- perovskite SrHfS3 (121) surface: r2SCAN surface formation energy 0.7 J/m²
- tetragonal Sc3HfSiO4(AsO4)3 (100) surface (space group P-4m2, #115): r2SCAN surface formation energy 0.8 J/m²